Formula	Symmetry	Case	Functional	Remark	Result
MnCo2Pb	Fm-3m, no. 225	-	WC	-	DOS near EF (about ±0.4 eV) 0.510 states/eV per atom; degree of spin polarisation around EF 34.64 %; max. atomic spin moment ms 3.118 μB; magnetocrystalline anisotropy per atom (positive favours an easy axis over an easy plane) 0.000 meV per atom; magneto-crystalline anisotropy energy (MAE) per volume (positive values favour an easy axis) 0.000 MJ/m³; orbital magnetic moment of the most magnetic element 0.037 μB
Co5Pd4Ni	P3m1, no. 156	platinum atom occupying a cobalt lattice site (site 3 of 5), x_Pt = 5%	r²SCAN	-	DOS near EF (about ±0.4 eV) 0.879 states/eV per atom; degree of spin polarisation around EF -67.51 %; total spin magnetic moment of the cell 45.69 μB; max. atomic spin moment ms 2.166 μB
Au3GaAl2	P2_1/m, no. 11	neutral native aluminum interstitial, 24-atom supercell	GGA-PBEsol	-	DOS near EF (about ±0.4 eV) 0.235 states/eV per atom
Pt2Si3	P6_3/mmc, no. 194	lead atom occupying a platinum lattice site, x_Pb = 6.25%	LDA	-	DOS near EF (about ±0.4 eV) 0.285 states/eV per atom
VCuGa2	P4/mmm	neutral C interstitial, 32-atom cell	LDA	-	DOS near EF (about ±0.4 eV) 0.532 states/eV per atom
Ba4MgIn	P4/mmm, no. 123	-	r²SCAN	-	DOS near EF (about ±0.4 eV) 0.946 states/eV per atom
BaSi2 (barium disilicide)	P6/mmm, no. 191	cesium atom occupying a barium lattice site, x_Cs = 12.5%	r2SCAN-L	-	DOS near EF (about ±0.4 eV) 0.523 states/eV per atom
MgScGa6	P4/mmm, no. 123	lead atom occupying a gallium lattice site (site 1 of 2), site fraction 1/24	r2SCAN+SOC	-	DOS near EF (about ±0.4 eV) 0.381 states/eV per atom
Hf4SeS	P-6m2, no. 187	zirconium atom occupying a hafnium lattice site (3-fold site), site fraction 1/16	MS1	-	DOS near EF (about ±0.4 eV) 0.445 states/eV per atom
Sr2CaGa2Ge2	Immm, no. 71	-	HSE	-	DOS near EF (about ±0.4 eV) 0.242 states/eV per atom
Sc2V2GeSi	P4mm, no. 99	neutral vacant scandium site (9-fold site), 24-atom supercell	r²SCAN	-	DOS near EF (about ±0.4 eV) 0.669 states/eV per atom; degree of spin polarisation around EF 8.58 %; max. atomic spin moment ms 0.132 μB
Mg3ZnIn2	P4/mmm, no. 123	neutral magnesium on the indium site, 24-atom supercell	GGA-PBEsol	-	DOS near EF (about ±0.4 eV) 0.389 states/eV per atom
Mn2AlGa5	C222, no. 21	-	BLYP	-	DOS near EF (about ±0.4 eV) 0.514 states/eV per atom; degree of spin polarisation around EF 8.92 %; max. atomic spin moment ms 2.719 μB
Mg6CuGaO8	P4/mmm, no. 123	neutral vacant oxygen site (next to 2 Cu and 4 Mg), 32-atom supercell	SG4	-	DOS near EF (about ±0.4 eV) 0.003 states/eV per atom
Hf3ZrMo4Si4	Pm, no. 6	-	HSE	-	DOS near EF (about ±0.4 eV) 0.334 states/eV per atom
Ti4ZnAl11	P4mm	Cd substituting for Al (site 4 of 7), 9.09% Cd	GGA-PBEsol	-	DOS near EF (about ±0.4 eV) 0.412 states/eV per atom
Pt2Si (diplatinum silicide)	P31m, no. 157	rhodium atom occupying a platinum lattice site (11-fold site), site fraction 1/18	HISS	-	DOS near EF (about ±0.4 eV) 0.182 states/eV per atom
Hf4InGaN2	P-6m2, no. 187	sulfur atom occupying a nitrogen lattice site, site fraction 1/8	GGA-PBEsol	-	DOS near EF (about ±0.4 eV) 0.340 states/eV per atom
Nb6RhAu	Pm-3, no. 200	-	r2SCAN+SOC	-	DOS near EF (about ±0.4 eV) 0.962 states/eV per atom
Sr7CaRu4Ga4	R3m, no. 160	-	HSE03	-	DOS near EF (about ±0.4 eV) 0.603 states/eV per atom; enthalpy of mixing ΔH_mix from the R3m end members Sr2RuGa and Ca2RuGa 0.441 meV per atom
Mg2Ga	P-62c	Sn substituting for Mg (13-fold site), 8.33% Sn	HSE12s	-	DOS near EF (about ±0.4 eV) 0.292 states/eV per atom
A15 Mo3Si	Pm-3n	Hf substituting for Mo, 16.7% Hf	WC	-	DOS near EF (about ±0.4 eV) 0.472 states/eV per atom
CrCo4	C2/m, no. 12	neutral vacant cobalt site, 30-atom supercell	GGA-PBEsol	doubtful: it relaxed to a cell whose proportions differ from the given one's by over 8%	DOS near EF (about ±0.4 eV) 1.461 states/eV per atom; degree of spin polarisation around EF -23.48 %; total spin magnetic moment of the cell 19.69 μB; max. atomic spin moment ms 1.260 μB
6H-BaFeO3	-	neutral vacant oxygen site (site 1 of 2), 30-atom supercell	GGA-PBEsol	-	DOS near EF (about ±0.4 eV) 0.340 states/eV per atom; degree of spin polarisation around EF -54.46 %; total spin magnetic moment of the cell 18.49 μB; max. atomic spin moment ms 3.045 μB